DFT results

- Li3As [P63/mmc], (0001)-oriented surface, 7.8 Å film: rev-vdW-DF2 ionisation energy 3.14 eV
- Mn2Fe2Co3Ni9 [Pmm2]: r²SCAN unit-cell edge length a 3.519 Å, lattice constant b 3.552 Å, cell length c 14.17 Å
- Co2NiGa3 [P4/mmm], Cu(Co), 1 in 8: PBEsol density of states within about 0.4 eV of the Fermi energy 0.564 states/eV per atom
- VGaO2 [R-3m], (11-20)-oriented surface, 4.1 Å film: HSE06 calculated E_g 0.00 eV
- Hf2Ge [I4/mcm], Ti(Hf), 1 in 16: MS2 (remark: doubtful: it includes the strain energy of another functional's geometry) energy of substitution 0.27 eV
- Ca4YSe5 [I4/m], (100) surface, 9.2 Å film: LDA (remark: doubtful: it includes the strain energy of another functional's geometry) E_surf 0.85 J/m²
- Y2Pd2Ga [P4/mbm]: HISS calculated E_g 0.00 eV
- Eu2Se3S [Imm2]: PBEsol atomic volume 25.1 Å3/atom
- Ca2ZnGa7 [P-4m2], Ga(Ca)^{×}, 30-atom cell, from the pure elements: r2SCAN+SOC (remark: doubtful: it includes the strain energy of another functional's geometry) energy of formation 2.92 eV
- La2LuScO6 [P-6m2]: PBEsol frequency of the lowest Γ-point optical mode (negative values denote imaginary frequencies) 68.24 cm⁻¹
- Sc6PdSi2 [P-62m], (10-10)-oriented surface, 6.3 Å film: PBEsol E_surf 1.39 J/m²
- CuC4NH3I [P-1], Ag(Cu), 1 in 4: LDA (remark: doubtful: it includes the strain energy of another functional's geometry) energy of substitution 0.17 eV
- K4Sc2In2PO7 [Cm], close pair: r²SCAN pair association energy (negative favors association) -2.050 eV
- Ba4Mo2SO7 [C2/m]: PBEsol polycrystalline longitudinal sound velocity 5.249 km s⁻¹, polycrystalline shear wave velocity 2.715 km s⁻¹, θ_D from the mean sound velocity 356.2 K
- SnCdHg2S4 [I-4]: PET-OMAD-S (machine-learned potential) (remark: doubtful: the cell and its end members may not have kept one structure) mixing energy relative to SnHg3S4 and SnCd3S4 in the I-42m structure 1.823 meV per atom
- UOs2Si2 [C2/m], V(Si)^{×}, 30-atom cell, from the pure elements: PBEsol energy of formation 3.86 eV
- Nb2Te3 [C2/m], (100)-oriented surface, 6.2 Å film: optB88-vdW work function φ 4.65 eV
- CaMg5Sc4 [P4/mmm], La(Sc) (next to 8 Mg and 6 Sc), 1 in 16: r²SCAN energy of substitution 0.16 eV
- HfNiGe [Pnma], (100)-oriented surface, 9.7 Å film: PBEsol E_surf 2.49 J/m²
- Hf2V3Co [R-3m], Vac(Hf)^{×}, 24-atom cell: HSE06 density of states within about 0.4 eV of the Fermi energy 0.819 states/eV per atom
- Mn2ZrWO8 [Cmmm]: HSE06 (remark: not the ground state) atomic volume 11.6 Å3/atom
- G-phase Ti6Co7Al16, Mo(Ti), 1 in 6: PBEsol energy of substitution 0.36 eV
- Ba3MgLa3Se8 [R-3m], Mg(Se)^{×} (5-fold site), 30-atom cell: HSE06 density of states within about 0.4 eV of the Fermi energy 0.307 states/eV per atom
- Pd2AuBi4 [R-3m], (10-11)-oriented surface, 7.8 Å film: HSE06 (remark: doubtful: it includes the strain energy of another functional's geometry) E_surf 0.41 J/m²